| formula | symmetry | case | experimental value | functional | remark | result |
|---|---|---|---|---|---|---|
| NbNi2Te2Se | P21/m | - | - | LDA | - | density of states within about 0.4 eV of the Fermi level 0.585 states/eV per atom |
| AlGa₃Au₄La₂ | C222, no. 21 | point defect Zn_Au (site 2 of 3), 1 in 12 | - | r2SCAN | - | substitution energy 0.3 eV |
| LuY₂Fr₃S₆ | C2/m, no. 12 | - | - | HSE06 | - | mean distance from Lu to its 6 nearest neighbours 2.739 Å; mean distance from Y to its 6 nearest neighbours 2.776 Å |
| Cu₂Fe₂La₃Si₄ | Immm, no. 71 | - | - | r2SCAN | - | density of states within about 0.4 eV of the Fermi level 0.635 states/eV per atom |
| Bi₂Pd₄Ca₃ | C2/m, no. 12 | - | - | PET-OMat-S (machine-learned potential) | without LO-TO splitting | top optical phonon 198 cm-1 |
| GeSi₈C | Cm, no. 8 | - | - | PBEsol | - | volume 18 Å³/atom |
| Na₃Cs₃As₂ | R3̄m, no. 166 | - | - | r2SCAN-L | doubtful: it includes the strain energy of another functional's geometry | energy of formation -0.4 eV/atom |
| tetragonal CaTiO3 | I4/mcm | - | CaTiO3 (Pnma): formation enthalpy -397.4 kcal/mol | r2SCAN+D3(BJ) | doubtful: it includes the strain energy of another functional's geometry | energy of formation -3.5 eV/atom |
| P₈Se₁₁S | P1, no. 1 | - | - | r2SCAN+D3(BJ) | doubtful | hole mass (harmonic mean over directions) 1.564 m_e |
| Ti₈CN₃ | P4̄m2, no. 115 | point defect S_N (site 1 of 2), 1 in 6 | - | LDA | - | density of states within about 0.4 eV of the Fermi level 0.572 states/eV per atom |
| Ti₂C | P3̄m1, no. 164 | neutral point defect Tiᵢ, 27-atom cell, Ti-rich | - | PBEsol | - | defect formation energy 3.7 eV |
| WMoB | P4/mbm, no. 127 | - | - | PBEsol | - | computed band gap 0.0 eV |
| Li₂B₄O₇ | I4₁cd, no. 110 | point defect F_O (site 3 of 4), 1 in 28 | - | LDA | - | net spin moment of the cell 1 μB; largest spin moment on one atom 0.501 μB |
| InGe₆Te₈ | R3̄, no. 148 | isolated sheet, 2 layers | - | HSE06 | - | density of states within about 0.2 eV of the Fermi level 0.428 states/eV per atom |
| ZnHgSTe | I2₁2₁2₁, no. 24 | neutral point defect Va_Zn, 32-atom cell | - | r2SCAN+SOC | - | computed widest gap near the Fermi level 0.816 eV; computed gap between filled and empty levels 0.816 eV |
| Ga₃Ta₂Hf₃ | P6₃/mcm, no. 193 | - | - | AM05 | - | density of states within about 0.4 eV of the Fermi level 0.565 states/eV per atom |